Simulation summary

Calculations on monoclinic BaRh₂Se₄O₁₂ (P2/c, No. 13) with r2SCAN yield a C44 of 34.8 GPa, a C55 of 19.3 GPa, a C66 of 28.4 GPa, a C15 of 0.2 GPa, a C25 of 3.0 GPa and a C35 of 0.2 GPa.
With r2SCAN, we obtain for Ca2Pt2Ga (C2/c) a C44 of 30.4 GPa, a C55 of 43.2 GPa, a C66 of 46.5 GPa, a C15 of -16.1 GPa, a C25 of 4.6 GPa and a C35 of -14.4 GPa.